{"formula": "amorphous Ga2O3", "case": "Ga atom (neighbours O at 1.82, 1.83, 1.84 and 1.96 Å; nearest metal Ga at 2.79 Å; 2.94 Å from the defect) at interstitial H (charge 0; as unbonded H; nearest metals Ga at 2.4 Å, Ga at 2.7 Å, Ga at 2.8 Å, Ga at 2.9 Å and Ga at 3.0 Å)", "xc": "r2SCAN", "remark": "a learned potential made the glass; this method's Ga and In couplings were 30 to 70% too small in two measured radicals; the isotropic part lacks core polarization; this form is never the stable one in HSE06", "isotropic ⁶⁹Ga hyperfine interaction A_iso [MHz]": -13.9, "⁶⁹Ga principal HFCC (smallest in magnitude) [MHz]": -13.6, "principal ⁶⁹Ga HFCC (middle in magnitude) [MHz]": -13.8, "gallium-69 principal hyperfine parameter A of largest magnitude [MHz]": -14.2}